DFT results

The etch step H2O2(g) → H2O (near the surface, with no covalent bond to it) + O (on its neighbour Si and the site's own Si), with the surface's Si-Si (the named bond) parted (the first reaction of H2O2 near the Si-Si back bond of (*Si)3SiF) on Si(111) with one H bonded to every outermost Si atom (simulation cell with a 1.15 nm² cross-section parallel to the surface) was studied in RPBE//r2SCAN+rVV10 (remark: not checked against measurements), where its adsorption energy of the reactant in the initial state, negative when bound equals 0.10 eV and its reaction energy referenced to the separated reactants equals -3.90 eV.
The reaction O-HfBr3* + H2O → O-HfBr2(OH)* + HBr (co-reactant's ligand exchange; following O-H* + HfBr4 → O-HfBr3* + HBr; the grafted Hf is bonded to one O and one OH of the surface) on α-cristobalite SiO<sub>2</sub>(101) surface with a single-silanol density of 4.9 nm⁻² (cell cross-section 1.63 nm² parallel to the surface) was studied in RPBE//r2SCAN+rVV10 (remark: not checked against measurements), where its ΔE<sub>ads</sub> before reaction (negative if bound) equals -0.51 eV, its reaction energy ΔE, separated reactants → separated products equals 0.07 eV, its reaction energy from separated reactants to adsorbed products, before desorption equals 0.36 eV and its desorption energy of the gas-phase product equals -0.28 eV.